Computed values

Bi4Mn3ScO12 [C2]; DFT-r2SCAN; shear modulus: 59 GPa; Young's modulus: 148 GPa
NiAs2O4 [P4_2/mbc]; r2SCAN+U; calculated Kane energy of the transition across the least direct gap: 0.00 eV; calculated height of the onset of absorption above the band gap: 0.37 eV; birefringence at 589 nm: 0.108; refractive index at 589 nm: 2.16